formula & case & method & remark & mean Born effective charge Z*$_{aa}$ of H [e] & mean H BEC along b [e] & avg. H Born effective charge (BEC, cc component) [e] \\
\hline
BaTiO$_{3}$ perovskite (1 Sc replacing Ti, 1 H interstitial, 8-f.u. cell) & lowest arrangement found, stress-free, space group P1, pseudocubic axes a ≤ b ≤ c & PBEsol on r2SCAN+rVV10 geometries & not checked against measurements & 0.37 & 0.85 & 0.42 \\